With BEEF-vdW, we obtain for a Co-for-Rh substitution (site 2 of 2) in Rh2BaSi2 in P21/c (dopant: Co, 12.5%) a density of states N(E) averaged over approximately EF ± 0.4 eV of 0.355 states/eV per atom.
Calculations on a Ge-for-Sb substitution in HgSbP in P3m1 (substituted fraction x = 1/9) with DFT (r2SCAN) (remark: doubtful: it relaxed to a cell whose proportions differ from the given one's by over 8%) yield a substitution energy of -0.06 eV.
With DFT (r2SCAN), we obtain for the Al3GaBAs5(11-20) surface in R3m (7.8 Å thick film) an EA of 4.16 eV.
Calculations on Ba substituting for Sr (site 2 of 2) in Sr3Cu4As4 in P-3m1 (1 in 9) with DFT (r2SCAN) yield a substitution energy of 0.26 eV.
With DFT (r2SCAN), we obtain for a Bi-for-S substitution in InS in Pnnm (substituted fraction x = 1/16) (remark: doubtful) a substitution energy of 2.66 eV.
Calculations on NiNb2S4Se2 in C2/m with HISS+SOC yield a density of states N(E) averaged over approximately EF ± 0.4 eV of 0.093 states/eV per atom.
With PET-OMAD-S (machine-learned potential), we obtain for Ta2ZrC3 in I4/mmm a cell volume per atom of 11.4 Å3/atom.
With MS-PBEl, we obtain for ZrNb4Mn5 in P4/mmm a density of states N(E) averaged over approximately EF ± 0.2 eV of 0.348 states/eV per atom.
With hybrid DFT (HSE06), we obtain for an I-for-Se substitution in ScSe in P-6m2 (substituted fraction x = 1/18) a substitution energy of 1.86 eV.
With DFT (LDA), we obtain for a sheet of Hf4Se5Te3 in Pm (1 layer) (remark: doubtful: it includes the strain energy of another functional's geometry) a heat of formation of -1.07 eV per atom.
With DFT (PBEsol), we obtain for a S-for-As substitution (site 3 of 8) in Al3In5As8 in R3m (substituted fraction x = 1/24) (remark: doubtful: it relaxed to a cell whose proportions differ from the given one's by over 8%) a substitution energy of 0.19 eV.
With hybrid DFT (HSE06), we obtain for the AlSiCN(11-20) surface in P3m1 (6.2 Å thick film) a mean nearest-neighbor separation of 1.773 Å, a film thickness (nucleus to nucleus) of 4.692 Å and a closest atom–atom distance of 1.672 Å.
Calculations on AlMoTiC in P63mc with PET-OMAD-S (machine-learned potential) (remark: without LO-TO splitting) yield a highest-frequency Γ mode without LO–TO splitting of 681 1/cm.
Calculations on the (001) surface of IrNi2 in I4/mmm (15.4 Å film) with DFT (PBEsol) yield a surface energy γ of 2.47 J m⁻².
With hybrid DFT (HSE06), we obtain for a S-for-Cl substitution in Sr2HFCl2 in P-4m2 (substituted fraction x = 1/16) a unit-cell parameter a of 4.130 Å, a unit-cell parameter c of 7.008 Å, a mean dopant–neighbour distance over the 9 closest atoms of 3.098 Å and a per-atom volume change ΔV/V0 of 0.374 %.
With DFT (r2SCAN), we obtain for ScY5N6 in C2/m a unit-cell parameter a of 5.923 Å, a b-axis length of 10.26 Å and a unit-cell parameter c of 5.920 Å.
Calculations on the (010) surface of Ba5Bi2O2 in C2/m (8.3 Å film) with hybrid DFT (HSE06) yield a calculated Eg of 0.22 eV.
Calculations on a Hg-for-Ag substitution in Ag2SiTe3 in Cm (substituted fraction x = 1/12) with OFR2 (remark: doubtful: it includes the strain energy of another functional's geometry) yield a substitution energy of 0.53 eV.
Calculations on the NiZr2S4(0 1 0) surface in Cm (3.6 Å thick film) with SevenNet-l3i5 (machine-learned potential) yield a surface energy γ of 0.55 J m⁻².
With r2SCAN+D3(BJ), we obtain for a neutral In-on-Se antisite defect (site 5 of 6) in Ga3In5Te2Se6 in P3m1 (simulation box of 48 atoms) an average outward displacement of the defect's nearest neighbors of 0.091 Å and a maximum host-atom displacement Δr_max of 0.227 Å.
Calculations on a Sr-for-Nb substitution in A15 SnNb3 (substituted fraction x = 1/24) with BLYP (remark: doubtful: it includes the strain energy of another functional's geometry) yield a substitution energy of 2.03 eV.
With hybrid DFT (HSE06), we obtain for a neutral Au vacancy (site 3 of 3) in PdAu3 in Pmm2 (32-atom cell) a density of states N(E) averaged over approximately EF ± 0.4 eV of 0.256 states/eV per atom.
Calculations on the SnNb5(1 0 0) surface in Cmmm (4.6 Å thick film) with hybrid DFT (HSE06) (remark: doubtful) yield a workfunction of 4.50 eV.
With DFT (LDA), we obtain for the neutral Al vacancy in AlTi7 in Fm-3m (32-atom cell, Al-rich growth conditions) a defect formation enthalpy ΔHf of 3.40 eV.